Calculated properties

DFT (r2SCAN) run on monoclinic Li2Sc2STe3 (space group C2, #5) finished: mass per unit volume = 3.497 g/cm³, nearest-neighbor distance averaged over all atoms = 2.590 Å, a = 13.84 Å, unit-cell parameter b = 6.320 Å, cell parameter along the c axis = 6.317 Å, cell angle beta (conventional cell) = 117.0 degrees